First-principles data

Crystal	Space group	Functional	Result
Ba5YS6	C2/m	r²SCAN+rVV10	reflectance (450 nm) 15 %; reflectance (550 nm) 11 %; reflectance (633 nm) 9 %; reflectance (650 nm) 8 %
Gd<sub>2</sub>VZnAs<sub>2</sub>O<sub>2</sub>	P-4m2	r²SCAN	permittivity at 633 nm (ε1) 7.8; permittivity at 633 nm (ε2) 2.6
Ba4AgN	P21/c	r²SCAN	mean Bader charge (Ba) 0.81 e; mean Bader charge (Ag) -1.29 e; mean Bader charge (N) -1.85 e
Ag<sub>4</sub>Sn<sub>2</sub>Se<sub>5</sub> (silver tin selenide)	R-3m	HSE	theoretical band gap 0.00 eV
Y-Co-Rh compound Y<sub>3</sub>CoRh	P2<sub>1</sub>/m	r²SCAN	volume 23.2 Å³ per atom
Mn-Cu-Ga compound Mn<sub>2</sub>CuGa<sub>4</sub>	I4/mmm	r²SCAN	states at the Fermi level 0.32 per eV per atom
K<sub>5</sub>OCl	C2/c	r²SCAN+rVV10	plasma frequency 2.10 eV; rms Fermi velocity 4.67 ×10⁵ m/s; resistivity times mean free path 54.4 ×10⁻¹⁶ Ω m²; lowest plasma frequency 1.17 eV; highest plasma frequency 2.55 eV; resistivity times mean free path along best axis 37.6 ×10⁻¹⁶ Ω m²
La-Rh-Cu compound La<sub>2</sub>RhCu	Amm2	r²SCAN	interband ε2 (3 eV) 14; interband ε2 (5 eV) 7.3